Calculated properties

[RPBE] Be4MoOs (F-43m), (111) surface: DFT-RPBE adsorption energy E_ads of H = -0.58 eV, DFT-RPBE adsorption energy E_ads of S = -1.86 eV, RPBE adsorption energy difference E_ads(H) − E_ads(S) = 1.28 eV
[RPBE] C2Hf2Ti (C2/m), (131) surface, slab: large: DFT-RPBE adsorption energy E_ads of H = -0.814 eV
[RPBE] L12 CoNi3, (111) surface: DFT-RPBE adsorption energy E_ads of H = -0.35 eV, DFT-RPBE adsorption energy E_ads of S = -1.57 eV, RPBE adsorption energy difference E_ads(H) − E_ads(S) = 1.22 eV
[RPBE] epsilon-Hf3N2, (01-15) surface: DFT-RPBE adsorption energy E_ads of H = -1.219 eV
[RPBE] Ag2BiSbSr (P4/nmm), (112) surface (remark: relaxed again to a volume 8% larger than its try's): DFT-RPBE adsorption energy E_ads of H = 0.31 eV, DFT-RPBE adsorption energy E_ads of S = -0.40 eV, RPBE adsorption energy difference E_ads(H) − E_ads(S) = 0.71 eV
[RPBE] Pd2SrZn3 (P6/mmm) (remark: −0.35 eV on another face): DFT-RPBE adsorption energy E_ads of H = -0.15 eV
[RPBE] AsCuSiZr (P4/nmm), (001) surface: DFT-RPBE adsorption energy E_ads of H = -0.40 eV, CH3 adsorption energy (RPBE) = 0.47 eV, RPBE ΔΔE_ads (H − CH3) = -0.86 eV
[RPBE] AuCs3 (C2/m), (001) surface: DFT-RPBE adsorption energy E_ads of H = 0.14 eV